CuAu-ordered GaAlAs2 (space group P-4m2), Re on Al's site, an ordered alloy / r²SCAN with HSE06 band edges (remark: such peaks were too low in GaN) / PL band maximum ħω_max for radiative capture of a CBM electron in charge state +1 1.16 eV
GaP, point defect Ce_{Ga} / r²SCAN with HSE06 band edges (remark: such peaks were too low in GaN; not checked against measurements) / PL band maximum ħω_max for radiative capture of a CBM electron in charge state +1 1.61 eV
ordered AlSb0.75As0.25 (space group P-43m), point defect Ti_{i}, chemically ordered alloy / r²SCAN+rVV10 with HSE06 band edges (remark: a lower state may be missing; such peaks were too low in GaN) / PL band maximum ħω_max for radiative capture of a CBM electron in charge state +2 0.95 eV
rhombohedral Bi2Te3 (space group R-3m), point defect Nb_{Bi} / r²SCAN+rVV10 with HSE06 band edges (remark: a charge may not be stable; such peaks were too low in GaN; this method missed its lab check on levels) / E_em (radiative h⁺ capture, initial charge 0) 0.37 eV
cubic La2O3 (space group Ia-3), point defect Pd_{La}, Wyckoff 8a site, 6-fold coordinated by O, mean neighbour distance 2.45 Å / r²SCAN with HSE06 band edges (remark: a charge may not be stable; such peaks were too low in GaN) / PL band maximum ħω_max for radiative capture of a CBM electron in charge state 0 1.49 eV
ordered Hf0.5Zr0.5O2 (space group P21), point defect Sr_{Hf}, chemically ordered alloy / r²SCAN with HSE06 band edges + a polaron self-interaction correction (remark: a charge may not be stable; such peaks were too low in GaN) / PL band maximum ħω_max for radiative capture of a CBM electron in charge state -1 3.06 eV